[r2SCAN] 2H-WSe2 in P63/mmc, Ti on W's site, 2H polytype, at the measured lattice, charge -2, atom: Se with 1 Ti at 2.52 Å and 2 W at 2.53 Å, 2.5 Å from the defect: Bader charge of Se (ground state) = -0.66 e, change in the Bader charge of Se (from the perfect crystal) = -0.12 e
[r2SCAN] W in Im-3m, Se_W at the unstable stacking fault along the 1/2[1-11] slip path on (110): Bader charge of Se (on the site nearest the fault plane) = -0.82 e, distance from Se to its nearest atom (on the site nearest the fault plane) = 2.692 Å, Bader charge of Se (far from the fault) = -0.75 e, distance from Se to its nearest atom (far from the fault) = 2.744 Å, relaxation volume (far from the fault) = -0.1 Å³